Simulation summary

1. amorphous InGaZnO4, O atom (bonded to 2 In and 1 Zn; 3.02 Å from the defect) at an O vacancy holding one H (charge -1; as H on metal; the missing O was bonded to 2 In and 2 Zn; nearest metals In at 2.0 Å, Zn at 2.0 Å, In at 2.5 Å, Zn at 2.8 Å and Ga at 3.6 Å): DFT (r2SCAN) (remark: not checked against measurements; a learned potential made the glass; it may ionize in a larger cell; metals trap two of the electrons, and in HSE06 such forms are almost never as stable as charge +1; without the cell's charged background, about 0.2 eV higher per unit of positive charge; with the core hole its sign may differ) initial-state chemical shift of the O 1s binding energy from its mean in the defect-free film -0.39 eV, defect-induced initial-state shift in the O 1s binding energy of the same atom 0.11 eV
2. monoclinic HfO2 in P21/c, N on O's site, charge +2, spin 1/2, on the O site with 3 Hf at a mean 2.08 Å, about C1 symmetry, nucleus: Hf with 6 O at 2.05 to 2.23 Å and 1 N at 2.24 Å, 2.24 Å from the atom with the most spin: DD-PBE0 on HSE06 geometries N↑ − N↓ in the atom's Voronoi cell -0.005 electrons
3. amorphous mixed oxide of indium, gallium and zinc in the atomic proportions 3:1:2, Ga atom (bonded to 4 O; 3.88 Å from the defect) at an O vacancy (charge +2; the missing O was bonded to 3 In and 1 Ga; nearest metals Ga at 2.2 Å, In at 2.3 Å, In at 2.4 Å, In at 2.5 Å and Zn at 3.2 Å): DFT (r2SCAN) (remark: such values missed their lab check; a learned potential made the glass) NQCC C_Q for Ga-71 22.5 MHz, η (EFG) 0.26
4. cleavage of the LuH–H bond in gas-phase LuH2: B2GP-PLYP-D3(BJ)//ωB97X-D3(BJ) (remark: not checked against measurements) D_0 2.16 eV
5. copper (Cu) in Fm-3m, No. 225: DFT (PBEsol) (remark: not checked against measurements) copper vacancy-interstitial pair formation energy, defects far apart 4.71 eV
6. an isolated pair of neutral Ca and Hf atoms, lowest electronic state found, classical scattering by the repulsive part of the potential, by centre-of-mass energy: scalar-relativistic r²SCAN (remark: not checked against measurements) σm at 100 eV 4.24 Å², σm at 300 eV 2.62 Å², σm at 1000 eV 1.42 Å², σm at 3000 eV 0.746 Å²
7. D022 Al3Hf, single-crystalline D0_22 phase, (100) top surface, in-plane current with I ⟂ [010], specularity parameter p = 0 at all surfaces: r²SCAN + a Boltzmann size-effect model (remark: not checked against measurements; its bulk resistivity comes from a calculation that missed its lab check) electrical resistivity at T = 295 K for a square cross-section interconnect line with 5 nm width 36.5 μΩ·cm, electrical resistivity at T = 295 K for a square cross-section interconnect line with 10 nm width 23.8 μΩ·cm, electrical resistivity at T = 295 K for a square cross-section interconnect line with 20 nm width 17.0 μΩ·cm
8. Li2RhAl in F-43m, r2SCAN structure: hybrid DFT (HSE06) ρ₀λ product (constant mean free path approximation) 9.47 ×10⁻¹⁶ Ω m²
9. α-quartz silica in P3221, No. 154, complex formed by a Mg-for-Si substitution and a F interstitial defect, charge -2, spin 1/2, about C1 symmetry, nucleus: Mg with 4 O at 1.89 to 2.19 Å and 1 F at 2.09 Å, part of the defect, 2.19 Å from the atom with the most spin: r²SCAN on HSE06 geometries e²qQ/h for ²⁵Mg 12.9 MHz, N↑ − N↓ in the atom's Voronoi cell 0.001 electrons
10. monoclinic arsenic selenide, B-for-Se substitution, Wyckoff 4e, CN = 2 (As), ⟨d⟩ = 2.41 Å, μ = μ(pure element) for each species: rev-vdW-DF2 with HSE06 band edges (remark: a lower state may be missing; not checked against measurements) formation energy (EF = Eg/2) 1.90 eV, defect charge state q (EF at midgap) -1 e
11. conversion of adsorbed CHCHCHCHCHO and adsorbed oxygen into adsorbed CHCHCCHCHO and adsorbed OH on Ru(0001): harmonic transition-state theory on r²SCAN+rVV10//rev-vdW-DF2 (remark: the same calculation in rev-vdW-DF2 missed its lab check on barriers) common logarithm of the rate constant of the forward reaction in s⁻¹ per site, at 200 °C and unit coverages -2.4, common logarithm of the rate constant of the forward reaction in s⁻¹ per site, at 300 °C and unit coverages 0.3, common logarithm of the rate constant of the forward reaction in s⁻¹ per site, at 400 °C and unit coverages 2.3, log10 of the site-normalized backward rate constant in s⁻¹ at unit coverages, 300 °C 3.5
12. cyclo[CCHCHCHCHCH](ads) on TiSi(210) (Si-terminated, axis convention b < c < a): rev-vdW-DF2 (remark: this method missed its lab check) formation energy (reference species: CH4(g), H2(g)) 6.09 eV
13. hydroxylated bixbyite Y2O3(111) slab with 3.1 OH_br per nm² plus 2.1 adsorbed HF per nm², cell area 1.94 nm²: r²SCAN+rVV10 (remark: from a provisional projection) mean F–Y pair ICOHP for added F located more than 0.6 Å below the topmost of its 4 bonded Y -2.27 eV, average order of the F–Y bonds as given by ICOBI for introduced fluorine (coordinated by 4 Y, at least one exceeding its height by more than 0.6 Å) 0.22
14. amorphous SiO2 with one OH group to six Si (modelled as Si36O75H6), reaction Si-OH + H2O → Si-OH + H2O of one molecule with one Si-OH bond, at one 1.61 Å bond picked for a low transition state, with the attacked Si bonded to 4 O, and the leaving O to 1 H and 1 Si at an angle of 120° to the bond, before the molecule comes: r²SCAN+rVV10 (remark: the glass is a bond-switching model) net Bader charge of the silicon atom under attack 3.26 e, net Bader charge on the departing O -1.46 e
15. Be and Ti co-doped wurtzite AlN (8.33% and 8.33% of cation sites, respectively), zero stress, one Al40Be4Ti4N48 special quasirandom structure (SQS): DFT-LDA (remark: not checked against measurements) a-axis length 3.090 angstrom, cell length c 4.892 angstrom
16. gaseous InH2(OH2), name: aquadihydridoindium: ωB97X-D3(BJ) In Hirshfeld charge 0.18 e, Hirshfeld charge per terminal H on the central In atom -0.17 e, Hirshfeld charge on the aqua ligand 0.16 e, In Hirshfeld spin population 0.78, Hirshfeld spin population of each monatomic H ligand on the central In 0.1, Hirshfeld spin population on the aqua ligand 0.02